| Compound | Space group | System | Functional | Remark | Result |
|---|---|---|---|---|---|
| gaseous GeBrI | - | name: bromoiodogermylene | ωB97M-V without VV10//ωB97X-D3(BJ) | not checked against measurements | average static electronic dipole polarizability 13.7 Å3 |
| aqueous-phase process SiF(NH2)2(NHSiH3) + H2SO4 → SiH3(NH2) + SiF(NH2)2(OS(O)2(OH)) | - | undissociated solutes at 1 mol L⁻¹ in pure water, no explicit solvent molecules | DLPNO-CCSD(T)/CBS//B3LYP-D4 plus ωB97M-V/SMD solvation | checked against only a few measurements | Gibbs free energy of reaction at 25 °C -80.8 kJ mol⁻¹ |
| ferroelectric orthorhombic (Pca2_1) Hf0.5Zr0.5O2(001) sandwiched between IrAl(110) electrodes under short-circuit conditions | - | film thickness 8 cation planes, chemically ordered alloy, CsCl-structured IrAl strained in-plane to match the film, atomically sharp interfaces, single-domain state, P measured from cubic fluorite | r²SCAN+rVV10 | not checked against measurements | out-of-plane polarization Pz of the film's central structure, evaluated at zero field with cubic fluorite as the reference 56.7 μC/cm²; electric displacement field (D) at the film midplane 56.7 μC/cm²; through-thickness strain in the middle of the film relative to bulk strained to the same in-plane lattice -0.2 %; bulk ⟨Δz⟩ (mean out-of-plane polar cation–anion offset) 0.29 Å |
| the gas-phase ion-pair formation e⁻ + CHF2 → CF2⁺ + H⁻ + e⁻ | - | - | r²SCAN-D4//ωB97X-D3(BJ) | not checked against measurements | thermodynamic threshold energy at 0 K 13.30 eV |
| extra La atom in amorphous SiO2 with one OH group per six Si | - | for q = +3, averaged over cells with only the lowest-energy site of each counted | r2SCAN | the glass is a bond-switching model | Bader charge of La 2.36 e; N↑ − N↓ 0 μ_B |
| amorphous indium gallium zinc oxide with an atomic ratio of In:Ga:Zn = 2:1:1 | - | Ga atom (bonded to 5 O; 2.60 Å from the defect) at interstitial H (charge -1; as a hydroxyl; nearest metals Ga at 2.4 Å, Zn at 2.6 Å, Ga at 2.6 Å, Ga at 2.6 Å and In at 2.9 Å) | r2SCAN | such values missed their lab check; a learned potential made the glass; the structure isn't a minimum in HSE06; metals trap two of the electrons, and in HSE06 such forms are almost never as stable as charge +1; includes a lasting rearrangement of the glass | ⁷¹Ga QCC (C_Q) -5.2 MHz; quadrupolar asymmetry 0.74 |
| dipolar dissociation (DD) channel e⁻ + GeH2F2 → H⁻ + [GeHF2]⁺ + e⁻ (gas phase) | - | - | ωB97M-V//ωB97X-D3(BJ) | not checked against measurements | thermodynamic threshold energy at 0 K 11.69 eV |
| pristine W(110) | - | Ru atom (in C8H8O2Ru; bonded to 6 C, and to 2 W of the surface) of reacted tricarbonyl(1,3-cyclohexadiene)ruthenium (split into C8H8O2Ru (on W) and CO (on W)), coverage = 0.88/nm2 | r²SCAN ΔSCF on r²SCAN+rVV10 geometries | not checked against measurements; other products may be lower; less sure for a transition metal in a compound | core-level Ru 3d5/2 binding-energy shift (relative to Ru bonded to 7 C in gaseous Ru(chd)(CO)3, after adding the adsorbate-free surface's work function) -2.37 eV; initial-state part of the Ru 3d5/2 shift (relative to Ru bonded to 7 C in gaseous Ru(chd)(CO)3, after adding the adsorbate-free surface's work function) 0.21 eV; final-state (screening) part of the Ru 3d5/2 shift (relative to Ru bonded to 7 C in gaseous Ru(chd)(CO)3, after adding the adsorbate-free surface's work function) -2.58 eV |
| α-cristobalite SiO2(101) with single silanols (one OH per surface Si) at 4.9 per nm² | - | reaction O-MoCl4* + SiH4 → O-MoHCl3* + SiH3Cl (ligand swap with a co-reactant; following O-H* + MoCl5 → O-MoCl4* + HCl; the grafted Mo is bonded to one O of the surface), surface supercell of 1.63 nm² | HSE06-D3(BJ)//r²SCAN+rVV10 | not checked against measurements | forward reaction barrier from the adsorbed state 0.58 eV; transition-state energy relative to the separated reactants 0.40 eV; activation energy of the reverse reaction starting from the adsorbed products 0.88 eV; overall kinetic barrier for reaction and desorption (largest cumulative climb between any state and a later one) 0.58 eV |
| reaction Ni(dmap)* → Ni* + dmap* on Ni-terminated δ-Ni2Si(100) (axes b < a < c) | - | dmap: 1-dimethylamino-2-propoxide | r²SCAN+rVV10//rev-vdW-DF2 | this method puts whole depositions too far uphill | reaction energy relative to isolated adsorbed species, without coadsorbate interactions -0.13 eV |
| reaction CH3C(O)CC(CH3)O* + O* → CH3C(O)CC(CH2)O* + OH* on the Ir(211) surface | - | - | RPBE//rev-vdW-DF2 | - | E_act vs. separately adsorbed reactants 1.92 eV |
| gas-phase ion-pair formation e⁻ + BMe(NH2) → BMe⁺ + NH2⁻ + e⁻ | - | - | ωB97M-V//ωB97X-D3(BJ) | not checked against measurements | thermodynamic threshold energy at 0 K 12.61 eV |
| substitutional tantalum impurity on a host site 0.8 Å below the stepped (10-15) face of ruthenium | - | - | r²SCAN+rVV10 on rescaled rev-vdW-DF2 geometries | the same calculation in rev-vdW-DF2 missed its lab check on pure metals | E_sub (Ta replacing Ru, solid Ta and Ru as references) -1.21 eV; segregation energy ΔE_seg referenced to a like site 3.9 Å beneath the surface (negative values favour this site) -0.28 eV |
| cyclo[C(CHCH2)CHCHCHCHCH]_ads → cyclo[C(CHCH)CHCHCHCHCH]_ads + H_ads at the molybdenum (111) surface | - | - | rev-vdW-DF2 | - | C-H separation at the saddle point for the dissociating bond 1.59 Å; TS imaginary mode frequency with a frozen slab (absolute value) 799 cm^-1; net Bader charge on the adsorbate in the activated complex -1.73 e; ZPE difference between transition state and initial state -0.14 eV |
| the reaction N(CH3)2* → CH3NCH2* + H* on Si-terminated NbSi2(10-12) | - | - | optB88-vdW//rev-vdW-DF2 | not checked against measurements | reaction energy relative to isolated adsorbed species, without coadsorbate interactions 0.28 eV |
| N vacancy near the Si3N4/Al0.25Ga0.75N interface, polar faces of Al0.25Ga0.75N | - | depth 4.0 Å in a-Si3N4 from interface 2 with the N face (000-1) of Al0.25Ga0.75N, site with 3 Si neighbours | HISS | one site in one model; a metastable level in HSE06; not converged with the cell's size; the same calculation in HSE06 missed its lab check | Et − Ev (+3/+2), Al0.25Ga0.75N 3.00 eV |
| isolated Sc⁰–As⁰ atom pair | - | lowest electronic state found, head-on collision, vs. center-of-mass energy | scalar-relativistic ωB97M-V | not checked against measurements | turning-point distance for a collision energy of 1 eV 1.835 Å; turning-point distance for a collision energy of 3 eV 1.738 Å; turning-point distance for a collision energy of 10 eV 1.546 Å; turning-point distance for a collision energy of 30 eV 1.304 Å; turning-point distance for a collision energy of 100 eV 1.025 Å; turning-point distance for a collision energy of 300 eV 0.770 Å |
| adsorbed CHC on the aluminum-terminated (001) surface of θ-phase CuAl2 precovered by 13.7 oxygen atoms per square nanometer | - | A = 1.46 nm² | rev-vdW-DF2 | this method missed its lab check on clean surfaces; the surface itself rearranges; the layer rearranges into a lower form than its reference; the layer has a lower arrangement that the search missed; may include a further rebuilding of the surface | formation energy relative to CH4(g) and H2(g) 3.25 eV; ΔΔE_ads vs. clean surface (positive = weaker binding) -0.01 eV |
| anatase TiO2 | I41/amd | N on O's site, charge 0, spin 1/2, about C2v symmetry, nucleus: O with 3 Ti at 1.92 to 1.99 Å, 3.12 Å from the atom with the most spin, mean of 2 alike | HSE06 | this charge is never the stable one | smallest-magnitude principal value of the ¹⁷O hyperfine tensor 0.19 MHz; ¹⁷O A-tensor eigenvalue of intermediate magnitude 0.58 MHz; ¹⁷O A-tensor eigenvalue of largest magnitude -4.03 MHz; core correction A1c to the ¹⁷O Fermi-contact hyperfine coupling 1.17 MHz |
| TiN (100), bare | - | reaction MoOF4 → MoOF3* + F* at a full inhibitor layer of butanethiol (bound by BuSH → C4H9S* + ½ H2; 5.6 per nm²), supercell area of 1.78 nm² | optB88-vdW//r²SCAN+rVV10 | not checked against measurements; other bonds change too; the inhibitors move aside, over an unknown barrier; the reference layer relaxed to a lower form; the top may be a constrained point on the way into the layer | transition-state energy relative to the separated reactants 0.59 eV; ΔETS, inhibited minus uninhibited surface, each at its best site 4.14 eV |
| F_O in amorphous In-Ga-Zn-O (In:Ga:Zn = 3:2:1) | - | nearest neighbors of the original O atom: Ga (1.88 Å), Zn (1.98 Å), In (2.36 Å), In (2.58 Å), EF = EC, vs. ½F2 and ½O2 | DD-PBE0 | a learned potential made the glass; not checked against measurements; one site in one model; includes a lasting rearrangement of the glass | charged-state formation energy (q = -1) 0.02 eV |
| gas-phase reaction TiCl3(NHEt) → TiCl3(NH2) + C2H4 | - | - | r²SCAN-D4//PBE0-D3(BJ) | not checked against measurements | enthalpy of activation at 298 K (one step) 279.1 kJ mol⁻¹ |
| elemental silicon | - | Pt_Si center, lowest-energy structure taken separately for each charge | HSE06 | - | relaxation volume in charge state +1 with the Fermi level at the valence band maximum -1.3 Å3; Ω_rel for q = +1 with EF at the conduction-band minimum -4.2 Å3; (dE_f/dε_∥)_min over orientations, (001) biaxial strain, tension positive, q = +1, EF = E_VBM -32 meV/%; biaxial strain coefficient of the defect formation energy ((001) plane, tensile positive), highest value over all orientations, charge state +1, Fermi energy at the valence-band edge 31 meV/%; dE_f/dε for uniaxial stress ∥ [110] (ε > 0 in tension, q = +1, EF = E_VBM, min. over orientations) -61 meV/%; strain coefficient of the formation energy (tension positive) for uniaxial loading along [110] with free lateral relaxation, most positive over orientations, charge +1, Fermi level at EV 31 meV/% |
| the Σ11 (113)[1-10] symmetric tilt grain boundary in rock-salt MgO | - | - | RPA | not checked against measurements; a coarse k-mesh | γGB 2.826 J/m^2 |
| amorphous indium gallium zinc oxide with an atomic ratio of In:Ga:Zn = 4:1:1 | - | O atom (bonded to 3 In and 1 Zn at 2.10 to 2.26 Å), quenched, defect-free, sample ID 3 | HSE06 on r²SCAN geometries | such values missed their lab check; a learned potential made the glass | ¹⁷O quadrupole coupling constant (C_Q) 2.62 MHz |
| Cl solute at the CSL-matched Mo(110)‖Ru(0001) interface | - | A = 1.05 nm² per solute, coincidence lattice of 15:16 surface meshes, azimuthal rotation 24.7°, Ru strained by 3% and 0.9% | RPBE | the same calculation in r2SCAN missed its lab check; an idealized interface, with no sites tried inside the Ru | solute-induced change in the work of separation per solute atom in the Rice-Wang model, solute on the Mo side after fracture (negative = embrittling) -4.75 eV |
| [IrCl3(H2O)3]⁺ dissolved in water | - | octahedral structure, 2S + 1 = 2 | B3LYP-D4/C-PCM with 12 explicit outer waters | - | mean Ir–Cl bond distance 2.314 Å; mean Ir–O(H2O) bond length 2.063 Å; count of donated hydrogen bonds to outer-sphere water 6; hydrogen-bond number NHB (donor: outer waters, acceptor: solute) 3 |
| the Al vacancy on Al-terminated L10 TiAl(001) | - | ideal cut, lowest-energy termination | PBEsol | the same calculation in r2SCAN missed its lab check on pure metals' adatoms | activation energy for migration 0.55 eV; activation energy for diffusion (formation + migration), stoichiometric crystal at 300 °C 1.32 eV |
| a-Al2O3 surface, OH coverage 7.2 nm⁻² | - | etch step *Al + *OH + HF(g) + HF(g) → *Al-F + HF(g) + H2O(g) (HF turning OH into H2O, with a second HF as the proton's relay), cell area 1.11 nm² | transition-state theory on rev-vdW-DF2//r²SCAN+rVV10 | not checked against measurements; one patch of a glass that a learned potential made; other bonds change too; the products lie above the transition state; the surface is metastable, as it has a lower form | log10 k_ads→TS (s⁻¹) at 25 °C, adsorbed state as reactant 6.1; log10 k_ads→TS (s⁻¹) at 250 °C, adsorbed state as reactant 9.0; log10 k_ads→TS (s⁻¹) at 600 °C, adsorbed state as reactant 10.5 |
| Al_5 supported on bare W2N(001) with the tetragonal β-Mo2N structure | - | without surface reaction | RPBE | the same calculation in r2SCAN+rVV10 missed its lab check; the surface is metastable, as it has a lower form | energy of the heaped or upright form less the flat-lying form 0.80 eV |
| indium monoarsenide | - | K_In center | r²SCAN+rVV10 | - | nearest-neighbour K–As distance, charge state 0 3.00 Å; off-centre displacement of the K atom at charge 0 1.47 Å |
| aqueous oxidation of the Si-Si bond of Si(OSiH3)(SiH3)(OH)-SiH3 (a cluster model of silicon with oxygen) by HO2⁻ | - | stepwise oxidative pathway, 1 M etchant, 3 added explicit waters | B3LYP-D4/C-PCM | this method missed its lab check | free energy difference at 25 °C between the two points that fix the ωB97M-V barrier (upper minus lower) 38.0 kJ mol⁻¹ |